Computed values

InCuH2O2 [C2], at 4 GPa by GGA-PBEsol -> calculated energy gap 0.00 eV